## wolframite-type GaTaO4 in P2/c, T = 600 K
r²SCAN results
lattice thermal conductivity (a): 5.1 W/(m K)
lattice thermal conductivity (b): 3.5 W/(m K)
lattice thermal conductivity (c): 5.7 W/(m K)

## InAlAs2 in R3m, at 300 K
r²SCAN+rVV10 results
lattice thermal conductivity: 25 W/(m K)
isotopically pure lattice thermal conductivity: 25 W/(m K)
lattice thermal conductivity in 100 nm grains: 11 W/(m K)
lattice thermal diffusivity: 17 mm²/s
isochoric heat capacity: 1.50 MJ/(m³ K)
heat capacity weighted anharmonic linewidth percent of frequency: 0.52